LAK predicts that arsenic at the antimony position in Ga2SbS4 (I4/m) (1 in 4) (remark: doubtful: the average over energy may be far from the value at the Fermi level itself, and can even change the other way) has a DOS within ~0.4 eV of EF of 0.379 states/eV per atom.
DFT (PBEsol) gives Re substituting for Nb in Nb3S4 (P63/m) (1 in 12) a DOS within ~0.4 eV of EF of 0.327 states/eV per atom.
WC gives Sc4STe5 (P-1) a DOS within ~0.4 eV of EF of 0.270 states/eV per atom.
HSE06 hybrid DFT predicts that the neutral scandium vacancy in Sc4RuIr3 (I4/mmm) (32-atom cell) has a DOS within ~0.4 eV of EF of 0.344 states/eV per atom.
HSE06 hybrid DFT gives a neutral nickel-on-platinum antisite defect in RuPtNiAl3 (P4mm) (24-atom cell) a DOS within ~0.4 eV of EF of 0.224 states/eV per atom.
BLYP predicts that a neutral indium-on-magnesium antisite defect in MgTi4InC2 (P-6m2) (32-atom cell) has a DOS within ~0.4 eV of EF of 0.602 states/eV per atom.
r2SCAN meta-GGA predicts that ScZrRh2 (Fm-3m) has a DOS within ~0.4 eV of EF of 0.724 states/eV per atom.
r2SCAN meta-GGA predicts that antimony at the bismuth position in Ga2SnBi2 (I4/mmm) (1 in 10) has a DOS within ~0.4 eV of EF of 0.501 states/eV per atom.
r2SCAN meta-GGA gives rubidium at the barium position in BaSrPt2Ga2 (P-3m1) (1 in 4) a DOS within ~0.4 eV of EF of 0.610 states/eV per atom.
r2SCAN+SOC gives YRh2Sn (P6_3/mmc) a DOS within ~0.4 eV of EF of 0.709 states/eV per atom.
HSE06 hybrid DFT predicts that platinum at the copper position in Sc3Cu3SiGe2 (P31m) (1 in 9) has a DOS within ~0.4 eV of EF of 0.191 states/eV per atom.
DFT (PBEsol) predicts that Ta2PtNiCu2Al2 (P-4m2) has a DOS within ~0.4 eV of EF of 0.472 states/eV per atom.
DFT (PBEsol) gives EuZnCuGa2 (I2_12_12_1) a DOS within ~0.4 eV of EF of 1.647 states/eV per atom, a spin polarisation in the vicinity of the Fermi level of 73.59 % and a maximum local spin moment of 6.695 Bohr magnetons.
DFT (PBEsol) predicts that a neutral palladium interstitial in Pd12Sn3Bi (P4/mmm) (32-atom cell) has a DOS within ~0.4 eV of EF of 0.320 states/eV per atom.
DFT-LDA predicts that a neutral Mg vacancy (site 3 of 3) in SrMg5Y4 (P4/mmm) (40-atom cell) has a DOS within ~0.4 eV of EF of 1.098 states/eV per atom.
r2SCAN+rVV10 predicts that Sr2RuNiSi2 (P-4m2) has a DOS within ~0.4 eV of EF of 0.496 states/eV per atom.
TPSS predicts that hafnium at the zirconium position in ZrTiTa2N4 (Pmm2) (under -1% of biaxial strain in the (001) plane (on the ordered crystal's own axes), 1 in 4) has a DOS within ~0.4 eV of EF of 0.353 states/eV per atom.
DFT (PBEsol) predicts that BaNb4O6 (P4/mmm) has a DOS within ~0.4 eV of EF of 0.270 states/eV per atom.
DFT (PBEsol) gives calcium at the magnesium position in Mg2ScPd (Cmcm) (1 in 12) a DOS within ~0.4 eV of EF of 0.675 states/eV per atom.
DFT (PBEsol) gives YScAl2 (P4/mmm) a DOS within ~0.4 eV of EF of 0.482 states/eV per atom, a GH of 39.22 GPa, an E_Hill of 99.92 GPa, an enthalpy of mixing ΔH_mix from the Pm-3m end members YAl and ScAl of 34.62 meV atom⁻¹, a ν (Hill average) of 0.274 and a speed of sound (longitudinal, polycrystalline) of 5.789 km/s.
BLYP gives gold at the platinum position in LaPtPdIn (P-6m2) (1 in 8) a DOS within ~0.4 eV of EF of 0.515 states/eV per atom.
r2SCAN+D3(BJ)+SOC predicts that Zr substituting for Ti (next to 1 Ru) in Ti4TaRu (C2/m) (1 in 24) has a DOS within ~0.4 eV of EF of 1.074 states/eV per atom.
HISS gives antimony on a lattice site in Pd (palladium) (1 in 27) a DOS within ~0.4 eV of EF of 1.069 states/eV per atom.
r2SCAN meta-GGA predicts that cobalt at the zinc position in MgZnSn (Cmc2_1) (1 in 8) has a DOS within ~0.4 eV of EF of 0.275 states/eV per atom.
HSE06 hybrid DFT gives Hf4Ir3Cu (I4/mmm) a DOS within ~0.4 eV of EF of 0.414 states/eV per atom.
HSE06 hybrid DFT predicts that a neutral nitrogen interstitial in CrMoCN (P-3m1) (32-atom cell) has a DOS within ~0.4 eV of EF of 0.259 states/eV per atom.
DFT (PBEsol) predicts that MgAgZn2Se4 (I-42m) has a DOS within ~0.4 eV of EF of 0.490 states/eV per atom.
sX-LDA predicts that Pd3AuSn2Sb6 (R-3) has a DOS within ~0.4 eV of EF of 0.415 states/eV per atom.
WC gives Sr3Sn4Sb (I4/mcm) a DOS within ~0.4 eV of EF of 0.490 states/eV per atom.
HSE06 hybrid DFT predicts that a neutral Hf vacancy in HfTiMo2N2 (Pm) (24-atom cell) has a DOS within ~0.4 eV of EF of 0.274 states/eV per atom.
DFT-LDA predicts that lead at the aluminum position in Ti3Al (trititanium aluminide) (I4/mmm) (1 in 9) has a DOS within ~0.4 eV of EF of 1.129 states/eV per atom.
OFR2 gives YCu6O8 (Fm-3m) a DOS within ~0.4 eV of EF of 0.439 states/eV per atom.